The reaction O-H* + Ir(MeCp)(chd) → O-Ir(MeCp)(chd·H)* (Ir(MeCp)(chd) = (1,3-cyclohexadiene)(methylcyclopentadienyl)iridium) at a full inhibitor layer of (dimethylamino)trimethylsilane (bound by SiMe3(NMe2) + H* → SiC3H9* + C2H7N; 0.7 per nm²) on methylated amorphous SiO₂ with 2.8 × 10¹⁴ Si-CH₃/cm² and 1.4 × 10¹⁴ OH/cm² (SiOCH model) (cell footprint 1.45 nm², gas pressure set to 10 Pa) was studied in transition-state theory on HSE06-D3(BJ)//r2SCAN+rVV10 (remark: not checked against measurements; one patch of a glass that a learned potential made; the product can fall back, so it assumes a further step that takes 1 s; the slab may have a lower form; with estimated vibrations), where its log10 of the net rate per site in s⁻¹, ignoring competing reactions (150 °C) equals -19.5, its log10 of the net rate per site in s⁻¹, ignoring competing reactions (250 °C) equals -17.3 and its log10 of the net rate per site in s⁻¹, ignoring competing reactions (350 °C) equals -17.0.

The reaction O-[C3H9Si]* + ZrCp(NMe2)3 → O-Zr(C5H5)(NMe2)2* + [C3H9Si]NMe2 (ZrCp(NMe2)3 = (cyclopentadienyl)tris(dimethylamido)zirconium) at a full inhibitor layer of (dimethylamino)trimethylsilane (bound by SiMe3(NMe2) + H* → SiC3H9* + C2H7N; 2.5 per nm²) on a-HfO₂ slab with 6.7 surface OH per nm² (cell footprint 1.19 nm², gas pressure set to 10 Pa) was studied in transition-state theory on rev-vdW-DF2//r2SCAN+rVV10 (remark: not checked against measurements; a higher saddle may lie on the way; a spectator ligand has slipped on or left its metal; from a constrained structure, not a true saddle; one patch of a glass that a learned potential made; with estimated vibrations), where its log10 of the net rate per site in s⁻¹, ignoring competing reactions (150 °C) equals -32.9, its log10 of the net rate per site in s⁻¹, ignoring competing reactions (250 °C) equals -27.7 and its log10 of the net rate per site in s⁻¹, ignoring competing reactions (350 °C) equals -24.1.

The reaction [C6H17N2Si]* + HfCpCl3 → Cl* + [C6H17N2Si]Hf(C5H5)Cl2* (HfCpCl3 = trichloro(cyclopentadienyl)hafnium) at a full inhibitor layer of bis(dimethylamino)dimethylsilane (bound by SiMe2(NMe2)2 → SiC6H17N2* + ½ H2; 1.9 per nm²) on bare Ru(0001) slab (cell footprint 1.57 nm², gas pressure set to 10 Pa) was studied in transition-state theory on optB88-vdW//r2SCAN+rVV10 (remark: not checked against measurements; from a constrained structure, not a true saddle; the product can fall back, so it assumes a further step that takes 1 s; with estimated vibrations), where its log10 of the net rate per site in s⁻¹, ignoring competing reactions (150 °C) equals -9.8.

The reaction Hf(NMe2)4 → Hf(NMe2)3* + NMe2* (Hf(NMe2)4 = tetrakis(dimethylamido)hafnium) at a full inhibitor layer of butylphosphonic acid (bound by BuPO3H2 → PC4H10O3* + ½ H2; 4.8 per nm²), less one molecule per cell, on bare Pt(111) slab (cell footprint 1.67 nm², gas pressure set to 10 Pa) was studied in transition-state theory on rev-vdW-DF2//r2SCAN+rVV10 (remark: not checked against measurements; a surface atom is drawn up, over an unknown barrier; from a constrained structure, not a true saddle; the final products' energy is unknown; the reference layer relaxed to a lower form; with estimated vibrations), where its log10 of the net rate per site in s⁻¹, ignoring competing reactions (150 °C) equals -47.2, its log10 of the net rate per site in s⁻¹, ignoring competing reactions (250 °C) equals -39.6 and its log10 of the net rate per site in s⁻¹, ignoring competing reactions (350 °C) equals -34.4.

The reaction Mo(CO)6 → Mo(CO)5* + CO* at a full inhibitor layer of (dimethylamino)dimethyl(octyl)silane (bound by SiMe2(nOct)(NMe2) → SiC11H26N* + CH3*; 1.3 per nm²) on bare W(110) slab (cell footprint 1.48 nm², gas pressure set to 10 Pa) was studied in transition-state theory on r2SCAN+rVV10 (remark: not checked against measurements; from a constrained structure, not a true saddle; the inhibitors move aside, over an unknown barrier; the rate leaves out the wait in a deeper state, so may be far too fast; the top may be a constrained point on the way into the layer; with estimated vibrations), where its log10 of the net rate per site in s⁻¹, ignoring competing reactions (150 °C) equals -0.3, its log10 of the net rate per site in s⁻¹, ignoring competing reactions (250 °C) equals -0.3 and its log10 of the net rate per site in s⁻¹, ignoring competing reactions (350 °C) equals -0.3.

The reaction HfCp(OMe)3 → Hf(C5H5)(OMe)2* + OMe* (HfCp(OMe)3 = (cyclopentadienyl)trimethoxohafnium) at a full inhibitor layer of acetic acid (bound by AcOH → C2H3O2* + ½ H2; 6.7 per nm²), less one molecule per cell, on bare Cu(111) (1.48 nm² cell, gas at 10 Pa) was studied in transition-state theory on optB88-vdW//r2SCAN+rVV10 (remark: not checked against measurements; the inhibitors move aside, over an unknown barrier; the product can fall back, so it assumes a further step that takes 1 s; with estimated vibrations), where its log10 of the net rate per site in s⁻¹, ignoring competing reactions (150 °C) equals -6.7, its log10 of the net rate per site in s⁻¹, ignoring competing reactions (250 °C) equals -8.4 and its log10 of the net rate per site in s⁻¹, ignoring competing reactions (350 °C) equals -9.7.

Within transition-state theory on ωB97M-V//r2SCAN+rVV10, the reaction Mo(CO)6 → MoC6O6(NH2)* (in which the surface's Si-N bond parts, with what it took from the surface in brackets) on Si(100)-(2×1) surface with one NH₂ and one H per dimer and all NH₂ groups aligned on one side of the row (cell footprint 1.18 nm², gas pressure set to 10 Pa) (remark: r2SCAN+rVV10 missed its lab check on sticking probabilities; the product can fall back, so it assumes a further step that takes 1 s; with estimated vibrations) is found to have a log10 of the net rate per site in s⁻¹, ignoring competing reactions (150 °C) of -15.6, a log10 of the net rate per site in s⁻¹, ignoring competing reactions (250 °C) of -15.6, a log10 of the net rate per site in s⁻¹, ignoring competing reactions (350 °C) of -15.6 and a log10 of the net rate per site in s⁻¹, ignoring competing reactions (450 °C) of -15.6.

Within transition-state theory on r2SCAN+rVV10, the reaction AlMe2(OiPr) → C5H12AlO* + H* (by C-H scission; AlMe2(OiPr) = isopropoxodimethylaluminium) on non-crystalline RuO₂ skin on Ru(0001) carrying 3.8 OH groups per nm² (native oxide of ruthenium, modelled) (cell footprint 1.57 nm², gas pressure set to 10 Pa) (remark: this method missed its lab check on sticking probabilities; a by-product's leaving isn't counted; a lower, reacted state exists; a structure isn't fully relaxed; one patch of a glass that a learned potential made; other bonds change too; the adsorbed molecule has a nearly broken bond; the product can fall back, so it assumes a further step that takes 1 s; the reference surface relaxed to a lower form; with estimated vibrations) is found to have a log10 of the net rate per site in s⁻¹, ignoring competing reactions (150 °C) of -9.9, a log10 of the net rate per site in s⁻¹, ignoring competing reactions (250 °C) of -5.5, a log10 of the net rate per site in s⁻¹, ignoring competing reactions (350 °C) of -3.2 and a log10 of the net rate per site in s⁻¹, ignoring competing reactions (450 °C) of -2.6.

The reaction Hf(MeCp)2Me2 → C14H19Hf* + H* (by C-H scission, on the surface's metal atoms; Hf(MeCp)2Me2 = dimethylbis(methylcyclopentadienyl)hafnium) on bare TiN(100) (1.78 nm² cell, gas at 10 Pa) was studied in transition-state theory on optB88-vdW//r2SCAN+rVV10 (remark: r2SCAN+rVV10 missed its lab check on sticking probabilities; assumes that the H is carried off; other bonds change too), where its log10 of the net rate per site in s⁻¹, ignoring competing reactions (150 °C) equals -4.7, its log10 of the net rate per site in s⁻¹, ignoring competing reactions (250 °C) equals -4.1, its log10 of the net rate per site in s⁻¹, ignoring competing reactions (350 °C) equals -3.8 and its log10 of the net rate per site in s⁻¹, ignoring competing reactions (450 °C) equals -3.5.

The reaction O-H* + Ru(EtCp)2 → O-Ru(EtCp)* + EtCpH (Ru(EtCp)2 = bis(ethylcyclopentadienyl)ruthenium) at a full inhibitor layer of pyridine (bound by pyridine → C5H4N* + H*; 2.0 per nm²) on amorphous MoO₃ with 4.1 OH/nm² (model of the native oxide on Mo) (cell footprint 1.46 nm², gas pressure set to 10 Pa) was studied in transition-state theory on r2SCAN+rVV10 (remark: not checked against measurements; a higher saddle may lie on the way; a structure isn't fully relaxed; no saddle was found; one patch of a glass that a learned potential made; the products lie above the transition state; with estimated vibrations), where its log10 of the net rate per site in s⁻¹, ignoring competing reactions (150 °C) equals -10.9, its log10 of the net rate per site in s⁻¹, ignoring competing reactions (250 °C) equals -8.0 and its log10 of the net rate per site in s⁻¹, ignoring competing reactions (350 °C) equals -6.0.

The reaction MoO2Cl2 → MoO2Cl* + Cl* at a full inhibitor layer of CF3C2H4SH (bound by CF3C2H4SH → C3H4SF3* + ½ H2; 5.9 per nm²), less one molecule per cell, on bare Mo(110) (1.54 nm² cell, gas at 10 Pa) was studied in transition-state theory on r2SCAN+rVV10 (remark: not checked against measurements; from a constrained structure, not a true saddle; the rate leaves out the wait in a deeper state, so may be far too fast; the reference layer relaxed to a lower form; the top may be a constrained point on the way into the layer; the top of the way in, as none of the reaction's own was located; with estimated vibrations), where its log10 of the net rate per site in s⁻¹, ignoring competing reactions (250 °C) equals -2.6, its log10 of the net rate per site in s⁻¹, ignoring competing reactions (400 °C) equals -2.1 and its log10 of the net rate per site in s⁻¹, ignoring competing reactions (550 °C) equals -1.8.

The reaction Si(NCO)4 → SiC4N4O4* (in which the surface's Si-N bond parts) on a-Si₃N₄ with 4.3 NH₂/nm² and 4.3 NH/nm² (cell footprint 1.16 nm², gas pressure set to 10 Pa) was studied in transition-state theory on HSE06-D3(BJ)//r2SCAN+rVV10 (remark: r2SCAN+rVV10 missed its lab check on sticking probabilities; its edge-sharing tetrahedra may be unusually reactive; one patch of a glass that a learned potential made; the adsorbed and transition states count from slightly different forms of the surface; the product can fall back, so it assumes a further step that takes 1 s; the reference surface relaxed to a lower form; the slab has a lower form; the surface rearranged as it relaxed; with estimated vibrations), where its log10 of the net rate per site in s⁻¹, ignoring competing reactions (150 °C) equals -1.1, its log10 of the net rate per site in s⁻¹, ignoring competing reactions (250 °C) equals -1.7, its log10 of the net rate per site in s⁻¹, ignoring competing reactions (350 °C) equals -2.1 and its log10 of the net rate per site in s⁻¹, ignoring competing reactions (450 °C) equals -3.1.

The reaction O-[C3H9Si]* + InMe3 → O-InMe2* + [C3H9Si]Me (InMe3 = trimethylindium) at a full inhibitor layer of (dimethylamino)trimethylsilane (bound by SiMe3(NMe2) + H* → SiC3H9* + C2H7N; 2.7 per nm²) on a-Al₂O₃ slab with 7.2 surface OH per nm² (cell footprint 1.11 nm², gas pressure set to 10 Pa) was studied in transition-state theory on r2SCAN+rVV10 (remark: not checked against measurements; one patch of a glass that a learned potential made; the slab has a lower form; with estimated vibrations), where its log10 of the net rate per site in s⁻¹, ignoring competing reactions (150 °C) equals -14.3, its log10 of the net rate per site in s⁻¹, ignoring competing reactions (250 °C) equals -11.7 and its log10 of the net rate per site in s⁻¹, ignoring competing reactions (350 °C) equals -10.0.

Within transition-state theory on r2SCAN+rVV10, the reaction N-H* + Mo(PhEt)2 → N-Mo(PhEt)(PhEt·H)* (Mo(PhEt)2 = bis(ethylbenzene)molybdenum) on amorphous Si2N2O with 1.7 NH2, 3.4 OH and 3.4 NH per nm² (1.18 nm² cell, gas at 10 Pa) (remark: this method missed its lab check on sticking probabilities; a lower path may exist; crowded by its periodic images; its edge-sharing tetrahedra may be unusually reactive; one patch of a glass that a learned potential made; the product can fall back, so it assumes a further step that takes 1 s; the slab has a lower form; with estimated vibrations) is found to have a log10 of the net rate per site in s⁻¹, ignoring competing reactions (150 °C) of -24.8, a log10 of the net rate per site in s⁻¹, ignoring competing reactions (250 °C) of -22.9, a log10 of the net rate per site in s⁻¹, ignoring competing reactions (350 °C) of -21.6 and a log10 of the net rate per site in s⁻¹, ignoring competing reactions (450 °C) of -20.7.

Within transition-state theory on rev-vdW-DF2//r2SCAN+rVV10, the reaction Ru(tmm)(CO)3 → Ru(tmm)(CO)2* + CO (Ru(tmm)(CO)3 = tricarbonyl(trimethylenemethane)ruthenium) at a full inhibitor layer of ethanol (bound by EtOH + OH* → C2H5O* + H2O; 5.7 per nm²), less one molecule per cell, on (0001) surface of wurtzite CoO bearing 5.7 bridging OH groups per square nanometre, representing cobalt native oxide (cell footprint 1.40 nm², gas pressure set to 10 Pa) (remark: not checked against measurements; from a constrained structure, not a true saddle; this method nearly closes the oxide's gap; with estimated vibrations) is found to have a log10 of the net rate per site in s⁻¹, ignoring competing reactions (150 °C) of -28.9, a log10 of the net rate per site in s⁻¹, ignoring competing reactions (250 °C) of -23.5 and a log10 of the net rate per site in s⁻¹, ignoring competing reactions (350 °C) of -19.8.

Within transition-state theory on HSE06-D3(BJ)//r2SCAN+rVV10, the reaction Ru(tmm)(CO)3 → Ru(tmm)(CO)2* + CO (Ru(tmm)(CO)3 = tricarbonyl(trimethylenemethane)ruthenium) at a full inhibitor layer of butanethiol (bound by BuSH + OH* → C4H9S* + H2O; 5.8 per nm²), less one molecule per cell, on hydroxylated hexagonal La2O3(0001), with 10.0 OH per nm² (1.20 nm² cell, gas at 10 Pa) (remark: not checked against measurements; from a constrained structure, not a true saddle; the final products' energy is unknown; the slab has a lower form; the surface has many forms, and lower ones may exist; with estimated vibrations) is found to have a log10 of the net rate per site in s⁻¹, ignoring competing reactions (150 °C) of -41.8, a log10 of the net rate per site in s⁻¹, ignoring competing reactions (250 °C) of -34.0 and a log10 of the net rate per site in s⁻¹, ignoring competing reactions (350 °C) of -28.8.